DFT results

DFT (PBEsol) predicts that tantalum substituting for yttrium (Ta_Y) in trigonal Mg-Y-Ir-Zn compound Mg3Y3Ir2Zn (P31m) (site fraction 1/9) has an electronic density of states near the Fermi level (within about 0.4 eV) of 0.663 states/eV per atom.
HISS predicts that a neutral zinc-on-platinum antisite (Zn_Pt) in orthorhombic Rh-Pt-Zn compound RhPt2Zn (Cmmm) (supercell of 32 atoms) has an electronic density of states near the Fermi level (within about 0.4 eV) of 0.485 states/eV per atom.
HSE06 hybrid DFT gives iron substituting for aluminum (Fe_Al) in tetragonal Pt3Al (P4/mbm) (site fraction 1/8) an electronic density of states near the Fermi level (within about 0.4 eV) of 0.423 states/eV per atom, a DOS spin polarization near E_F of -2.16 %, a total magnetization of the cell of 5.843 μB and a maximum spin magnetic moment on a single atom of 3.891 μB.
HSE06 hybrid DFT predicts that W3Ir2Ni (Amm2) has an electronic density of states near the Fermi level (within about 0.4 eV) of 0.557 states/eV per atom.
HSE06 hybrid DFT predicts that hexagonal Mg-Ni-Al compound Mg2NiAl3 (P63/mmc) has an electronic density of states near the Fermi level (within about 0.4 eV) of 0.266 states/eV per atom, a VRH shear modulus G of 50.20 GPa, an isotropic Young's modulus in the Voigt–Reuss–Hill (VRH) scheme of 126.2 GPa, an elastic tensor component C11 of 151.4 GPa, an elastic tensor component C12 of 62.18 GPa and an elastic tensor component C13 of 41.49 GPa.
HSE06 hybrid DFT predicts that a neutral N interstitial in Ag4Al7 (P1) (33-atom cell) has an electronic density of states near the Fermi level (within about 0.4 eV) of 0.261 states/eV per atom.
mBEEF gives a neutral vanadium-on-molybdenum antisite in tetragonal V-Mo-Au compound V2MoAu (P4/mmm) (supercell of 32 atoms) an electronic density of states near the Fermi level (within about 0.4 eV) of 1.065 states/eV per atom.
r2SCAN meta-GGA gives a neutral Si vacancy in LuPd2Si2 (I4/mmm) (25-atom cell) an electronic density of states near the Fermi level (within about 0.4 eV) of 0.464 states/eV per atom.
r2SCAN meta-GGA gives orthorhombic La-Ru-Zn compound La5Ru2Zn (Fmmm) an electronic density of states near the Fermi level (within about 0.4 eV) of 0.925 states/eV per atom.
BEEF-vdW predicts that neutral interstitial carbon (C_i) in tetragonal Rh-Zn-In compound Rh2ZnIn5 (P42/m) (supercell of 32 atoms) has an electronic density of states near the Fermi level (within about 0.4 eV) of 0.302 states/eV per atom.
DFT (PBEsol) gives tetragonal Sr4Rh2Au2CN (I4/mmm) an electronic density of states near the Fermi level (within about 0.4 eV) of 0.318 states/eV per atom, a VRH shear modulus G of 36.57 GPa, an isotropic Young's modulus in the Voigt–Reuss–Hill (VRH) scheme of 94.05 GPa, a max. Γ phonon freq. (computed cell) of 875.6 cm-1, an E_mix (ref. Sr2RhAuN and Sr2RhAuC, both P4/mmm) of -26.65 meV/atom and a Voigt-Reuss-Hill Poisson ratio ν_VRH of 0.286.
HSE06 hybrid DFT gives boron substituting for carbon (B_C) (site 2 of 2) in monoclinic Ti8C3N4 (C2/m) (site fraction 1/6) an electronic density of states near the Fermi level (within about 0.4 eV) of 0.223 states/eV per atom.
HSE06 hybrid DFT gives a neutral silicon vacancy (V_Si) in orthorhombic zirconium tantalum silicide (Zr3TaSi2) (Fmm2) (supercell of 36 atoms) an electronic density of states near the Fermi level (within about 0.4 eV) of 0.395 states/eV per atom.
r2SCAN+SOC predicts that titanium substituting for aluminum (Ti_Al) (site 2 of 2) in D022 vanadium trialuminide (site fraction 1/27) has an electronic density of states near the Fermi level (within about 0.4 eV) of 0.289 states/eV per atom.
DFT (PBEsol) predicts that CsCl-type PdMg has an electronic density of states near the Fermi level (within about 0.4 eV) of 0.383 states/eV per atom, an elastic tensor component C11 of 96.79 GPa, an elastic tensor component C12 of 109.6 GPa and an elastic tensor component C44 of 65.94 GPa.
DFT (PBEsol) gives tetragonal Cu-Rh-Ti-Al compound Cu4Rh2Ti5Al (I4mm) an electronic density of states near the Fermi level (within about 0.4 eV) of 0.990 states/eV per atom, a DOS spin polarization near E_F of -0.04 % and a maximum spin magnetic moment on a single atom of 0.561 μB.
r2SCAN+rVV10 gives a neutral titanium vacancy (V_Ti) (next to 2 C and 4 N) in monoclinic Ti4CrCN4 (C2/m) (supercell of 30 atoms) (remark: not the ground state; doubtful: the average over energy may be far from the value at the Fermi level itself, and can even change the other way) an electronic density of states near the Fermi level (within about 0.4 eV) of 0.280 states/eV per atom.
MS-B86bl gives tellurium substituting for selenium (Te_Se) (site 6 of 7) in trigonal Ti2Pt2SSe7 (P3m1) (site fraction 1/21) an electronic density of states near the Fermi level (within about 0.4 eV) of 0.297 states/eV per atom.
r2SCAN+D4 gives a neutral magnesium-on-indium antisite (Mg_In) in hexagonal Mg-In compound Mg3In (P63/mmc) (supercell of 24 atoms) an electronic density of states near the Fermi level (within about 0.4 eV) of 0.396 states/eV per atom.
TM predicts that purple plague (AuAl2) (Fm-3m) has an electronic density of states near the Fermi level (within about 0.4 eV) of 0.300 states/eV per atom.
DFT (PBEsol) predicts that TaMoC2 (P-6) has an electronic density of states near the Fermi level (within about 0.4 eV) of 0.314 states/eV per atom.
TM gives orthorhombic La-Ga-Sn compound La4GaSn3 (Pmm2) an electronic density of states near the Fermi level (within about 0.4 eV) of 0.830 states/eV per atom.
HSE06 hybrid DFT gives a neutral scandium-on-nickel antisite (Sc_Ni) (site 2 of 2) in triclinic Sc-Ni-Zn compound ScNi2Zn10 (P-1) (supercell of 26 atoms) an electronic density of states near the Fermi level (within about 0.4 eV) of 0.315 states/eV per atom.
DFT-LDA gives tetragonal Pd-Pt-Zn compound Pd3PtZn2 (P4/mmm) an electronic density of states near the Fermi level (within about 0.4 eV) of 0.665 states/eV per atom.